Calculated properties

## Al4CO4 (Cmc21), +1.5% uniaxial strain along [001], other dimensions held
LDA results
remark: doubtful
hole effective mass (harmonic mean over directions): 5.565 m₀

## Sr2HFBr2 (P-4m2, No. 115), cell parameters taken from Ba2HFBr2
MS2 results
remark: doubtful
hole effective mass (harmonic mean over directions): 1.367 m₀

## ordered Ba1.5Ca0.5HfO4 (P-3m1, No. 164)
r²SCAN results
remark: doubtful
hole effective mass (harmonic mean over directions): 1.884 m₀

## C4H12Si (Pnma, No. 62)
r2SCAN+D3(BJ) results
hole effective mass (harmonic mean over directions): 2.163 m₀

## Y4Cu4Se3STe4 (Pm)
SG4 results
hole effective mass (harmonic mean over directions): 0.323 m₀

## W3Se3S2Te (Cm, No. 8), sheared by +2.25% between the [100] and [010] axes
GFN1-xTB (tight binding) results
remark: doubtful: it relaxed to a cell whose proportions differ from the given one's by over 8%
hole effective mass (harmonic mean over directions): 0.541 m₀
E_strained − E_unstrained: 2.425 meV atom⁻¹
tangential stress: 1.916 GPa

## Hg3Cd5S7Se (P3m1), on the lattice of Hg3Zn5S7Se
BEEF-vdW results
hole effective mass (harmonic mean over directions): 0.242 m₀

## BiSbSe3 (P-1)
r²SCAN results
hole effective mass (harmonic mean over directions): 0.819 m₀
relative energy vs. P21/m ordering: -5.685 meV atom⁻¹

## BaCaScNbO6 (R3, No. 146), cell parameters taken from BaSrScNbO6
revTPSS results
remark: doubtful
hole effective mass (harmonic mean over directions): 3.192 m₀

## K3Na2AuO2Te (P-4m2), +2% biaxial strain in the (001) plane
PBEsol results
hole effective mass (harmonic mean over directions): 1.448 m₀
E_strained − E_unstrained: 3.139 meV atom⁻¹
average in-plane normal stress (+ tensile, − compressive): 0.987 GPa

## KCuC2N2 (R-3m, No. 166)
TASK results
remark: doubtful
hole effective mass (harmonic mean over directions): 7.337 m₀

## NaBiTi2O6 (R3, No. 146), +1.2% biaxial strain parallel to (0001)
mBJ results
hole effective mass (harmonic mean over directions): 2.857 m₀

## InI3, two-dimensional (2D) nanosheet
r²SCAN results
hole effective mass (harmonic mean over directions): 0.663 m₀

## Ag2Cr2SnS6 (C2, No. 5)
r²SCAN results
hole effective mass (harmonic mean over directions): 1.346 m₀
maximum spin magnetic moment on a single atom: 3.019 μ_B
energy per atom referenced to the C2/m-ordered phase with 67% unlike pairs: -0.501 meV atom⁻¹

## H4MnO2Cl2 (C2/m, No. 12)
PBEsol results
remark: not the ground state; doubtful
hole effective mass (harmonic mean over directions): 1.812 m₀

## Li2ZnGeS4 (Pmn21, No. 31)
LDA results
hole effective mass (harmonic mean over directions): 0.792 m₀

## Ag2HgSiSTe3 (Cm, No. 8)
r²SCAN results
hole effective mass (harmonic mean over directions): 0.229 m₀

## YGe3O6H3 (R3m, No. 160), cell parameters taken from ScGe3O6H3
r²SCAN results
remark: doubtful
hole effective mass (harmonic mean over directions): 3.095 m₀

## PbMn2STe2 (Imm2, No. 44)
r²SCAN results
remark: not the ground state
hole effective mass (harmonic mean over directions): 0.543 m₀
maximum spin magnetic moment on a single atom: 4.439 μ_B

## Ba4GaTaO8 (Cmmm, No. 65)
PBEsol results
remark: doubtful
hole effective mass (harmonic mean over directions): 1.373 m₀

## Ca2HfTiO6 (I4/m), at 1.5 GPa
HSE06 results
remark: doubtful
hole effective mass (harmonic mean over directions): 0.730 m₀

## CuBiO2 (P21/m, No. 11)
EV93 results
hole effective mass (harmonic mean over directions): 1.431 m₀

## BaMgLa2O5 (Immm, No. 71)
rSCAN results
hole effective mass (harmonic mean over directions): 2.067 m₀

## Ga2AlSb2P (Imm2, No. 44)
r²SCAN results
hole effective mass (harmonic mean over directions): 0.160 m₀
shear modulus (VRH average): 39.86 GPa
VRH-averaged elastic modulus E: 99.03 GPa
polycrystalline Poisson's ratio ν (Hill average): 0.242
Vickers hardness (empirical model): 6.019 GPa